| Compound | Functional | Remark | Refractive index at 1550 nm |
|---|---|---|---|
| amorphous Ge14Si14As8Te64 | r2SCAN with HSE06's shift | a learned potential made the glass | 3.754 |
| amorphous Ge37Se55Te8 | r2SCAN with HSE06's shift | a learned potential made the glass | 2.927 |